{"formula": "amorphous In-Zn oxide (In:Zn = 1:3)", "case": "O atom (bonded to 2 In and 2 Zn; 3.96 Å from the defect) at an O vacancy (charge 0; the missing O was bonded to 2 In and 2 Zn; nearest metals In at 1.7 Å, Zn at 2.3 Å, In at 2.5 Å, Zn at 2.6 Å and Zn at 3.1 Å)", "xc": "HSE06 on r2SCAN geometries", "remark": "such values missed their lab check; a learned potential made the glass; it may ionize in a larger cell; includes a lasting rearrangement of the glass", "¹⁷O quadrupole coupling C_Q (eQV_zz/h) [MHz]": -2.34}
{"formula": "amorphous mixed oxide of indium, gallium and zinc in the atomic proportions 3:1:2", "case": "O atom (bonded to 3 In and 1 Zn; 3.99 Å from the defect) at interstitial H (charge +1; as a hydroxyl; nearest metals Zn at 2.4 Å, In at 2.5 Å, Ga at 2.6 Å, Ga at 2.9 Å and In at 2.9 Å)", "xc": "LAK on r2SCAN geometries", "remark": "such values missed their lab check; a learned potential made the glass; includes a lasting rearrangement of the glass", "¹⁷O quadrupole coupling C_Q (eQV_zz/h) [MHz]": -1.50}
{"formula": "amorphous form of InGaZnO4", "case": "O atom (bonded to 2 In and 2 Ga; 3.98 Å from the defect) at interstitial H (charge -1; as H on metal; nearest metals Ga at 1.6 Å, In at 2.1 Å, In at 2.7 Å, Zn at 3.3 Å and In at 3.4 Å)", "xc": "r²SCAN", "remark": "such values missed their lab check; a learned potential made the glass; usually not the lowest form at this charge", "¹⁷O quadrupole coupling C_Q (eQV_zz/h) [MHz]": 2.40, "quadrupole asymmetry parameter η": 0.42}
{"formula": "amorphous mixed oxide of indium, gallium and zinc in the atomic proportions 5:1:3", "case": "O atom (bonded to 1 In and 2 Ga; 3.90 Å from the defect) at interstitial H (charge +1; as a hydroxyl; nearest metals Zn at 2.4 Å, In at 2.7 Å, Ga at 2.8 Å, In at 2.8 Å and Zn at 3.0 Å)", "xc": "r²SCAN", "remark": "such values missed their lab check; a learned potential made the glass", "¹⁷O quadrupole coupling C_Q (eQV_zz/h) [MHz]": 5.59, "quadrupole asymmetry parameter η": 0.48}
{"formula": "indium gallium oxide (amorphous, 1 In per 5 Ga)", "case": "O atom (bonded to 1 In and 2 Ga at 1.84 to 2.30 Å), undefected host, quenched structure no. 1", "xc": "r²SCAN", "remark": "such values missed their lab check; a learned potential made the glass", "¹⁷O quadrupole coupling C_Q (eQV_zz/h) [MHz]": 4.41, "quadrupole asymmetry parameter η": 0.88}
{"formula": "amorphous mixed oxide of indium, gallium and zinc in the atomic proportions 2:1:2", "case": "O atom (bonded to 2 In and 1 Zn; 3.60 Å from the defect) at an O vacancy holding one H (charge +1; as H on metal; the missing O was bonded to 2 In and 2 Zn; nearest metals In at 2.1 Å, In at 2.3 Å, Zn at 2.5 Å, Zn at 3.1 Å and In at 3.7 Å)", "xc": "r²SCAN", "remark": "such values missed their lab check; a learned potential made the glass; the sign means little, as η is near 1", "¹⁷O quadrupole coupling C_Q (eQV_zz/h) [MHz]": 4.09, "quadrupole asymmetry parameter η": 0.90}
{"formula": "indium gallium oxide (amorphous, 1 In per 1 Ga)", "case": "O atom (bonded to 2 In and 1 Ga at 1.84 to 2.19 Å), undefected host, quenched structure no. 1", "xc": "HSE06 on r2SCAN geometries", "remark": "such values missed their lab check; a learned potential made the glass", "¹⁷O quadrupole coupling C_Q (eQV_zz/h) [MHz]": 3.96}
{"formula": "indium zinc oxide (amorphous, 5 In per 1 Zn)", "case": "O atom (bonded to 3 In and 1 Zn; 2.66 Å from the defect) at an O vacancy holding two H (charge +2; as one H on metal and a hydroxyl; the missing O was bonded to 3 In; nearest metals In at 2.1 Å, In at 2.1 Å, In at 2.3 Å, In at 3.4 Å and In at 3.6 Å)", "xc": "HSE06 on r2SCAN geometries", "remark": "such values missed their lab check; a learned potential made the glass; includes a lasting rearrangement of the glass", "¹⁷O quadrupole coupling C_Q (eQV_zz/h) [MHz]": 1.98}
{"formula": "amorphous mixed oxide of indium, gallium and zinc in the atomic proportions 4:2:3", "case": "O atom (bonded to 4 In at 2.08 to 2.19 Å), undefected host, quenched structure no. 2", "xc": "HSE06 on r2SCAN geometries", "remark": "such values missed their lab check; a learned potential made the glass", "¹⁷O quadrupole coupling C_Q (eQV_zz/h) [MHz]": 1.19}
{"formula": "indium gallium oxide (amorphous, 2 In per 1 Ga)", "case": "O atom (neighbours Ga at 1.88 Å (which has 4 O), Ga at 1.90 Å (4 O), In at 2.13 Å (5 O); 2.63 Å from the defect) at interstitial H (charge -1; as H on metal; nearest metals In at 1.9 Å, Ga at 2.4 Å, In at 2.6 Å, Ga at 2.9 Å and In at 3.0 Å)", "xc": "r²SCAN", "remark": "such values missed their lab check; a learned potential made the glass; usually not the lowest form at this charge", "¹⁷O quadrupole coupling C_Q (eQV_zz/h) [MHz]": -4.25, "quadrupole asymmetry parameter η": 0.44}
{"formula": "amorphous mixed oxide of indium, gallium and zinc in the atomic proportions 4:1:1", "case": "O atom (bonded to 3 In and 1 Zn; 2.96 Å from the defect) at an O vacancy holding one H (charge +1; as H on metal; the missing O was bonded to 2 In, 1 Ga and 1 Zn; nearest metals Ga at 2.0 Å, Zn at 2.2 Å, In at 2.4 Å, In at 2.6 Å and In at 2.8 Å)", "xc": "HSE06 on r2SCAN geometries", "remark": "such values missed their lab check; a learned potential made the glass", "¹⁷O quadrupole coupling C_Q (eQV_zz/h) [MHz]": -2.02}
{"formula": "amorphous mixed oxide of indium, gallium and zinc in the atomic proportions 3:1:1", "case": "O atom (bonded to 1 In, 1 Ga and 2 Zn; 3.08 Å from the defect) at interstitial H (charge -1; as a hydroxyl; nearest metals Zn at 2.3 Å, Zn at 2.5 Å, In at 2.5 Å, In at 2.8 Å and Ga at 3.0 Å)", "xc": "HSE06 on r2SCAN geometries", "remark": "such values missed their lab check; a learned potential made the glass; metals trap two of the electrons, and in HSE06 such forms are almost never as stable as charge +1; includes a lasting rearrangement of the glass", "¹⁷O quadrupole coupling C_Q (eQV_zz/h) [MHz]": -1.82}
{"formula": "amorphous mixed oxide of indium, gallium and zinc in the atomic proportions 1:3:6", "case": "O atom (of a hydroxyl; neighbours Ga at 1.90 Å (which has 4 O), Zn at 2.08 Å (4 O), Zn at 2.18 Å (4 O); H at 1.005 Å; 1.01 Å from the defect) at interstitial H (charge -1; as a hydroxyl; nearest metals Ga at 2.3 Å, Zn at 2.4 Å, Zn at 2.7 Å, Zn at 2.8 Å and In at 3.0 Å)", "xc": "HSE06 on r2SCAN geometries", "remark": "such values missed their lab check; a learned potential made the glass; metals trap two of the electrons, and in HSE06 such forms are almost never as stable as charge +1", "¹⁷O quadrupole coupling C_Q (eQV_zz/h) [MHz]": -3.96, "quadrupole asymmetry parameter η": 0.78}
{"formula": "amorphous In-Ga-Zn oxide (In:Ga:Zn = 5:1:6)", "case": "O atom (bonded to 3 In at 2.10 Å), defect-free, quenched sample 2", "xc": "LAK on r2SCAN geometries", "remark": "such values missed their lab check; a learned potential made the glass", "¹⁷O quadrupole coupling C_Q (eQV_zz/h) [MHz]": 4.43}
{"formula": "amorphous mixed oxide of indium, gallium and zinc in the atomic proportions 1:1:4", "case": "O atom (bonded to 2 Ga and 1 Zn; 3.14 Å from the defect) at an O vacancy holding two H (charge +2; as one H on metal and a hydroxyl; the missing O was bonded to 1 In and 3 Zn; nearest metals Zn at 1.9 Å, Zn at 2.0 Å, Zn at 2.4 Å, In at 2.6 Å and Ga at 3.1 Å)", "xc": "HSE06 on r2SCAN geometries", "remark": "such values missed their lab check; a learned potential made the glass", "¹⁷O quadrupole coupling C_Q (eQV_zz/h) [MHz]": 5.74}
{"formula": "amorphous mixed oxide of indium, gallium and zinc in the atomic proportions 1:3:2", "case": "O atom (bonded to 1 In and 2 Ga at 1.84 to 2.11 Å), undefected host, quenched structure no. 5", "xc": "HSE06 on r2SCAN geometries", "remark": "such values missed their lab check; a learned potential made the glass", "¹⁷O quadrupole coupling C_Q (eQV_zz/h) [MHz]": 5.57}